DFT results

- Ga3AlInSb5 in No. 8: r2SCAN+D4 (remark: doubtful: it includes the strain energy of another functional's geometry) mixing enthalpy with respect to Imm2 InAl4Sb5 and Imm2 InGa4Sb5 2.662 meV per atom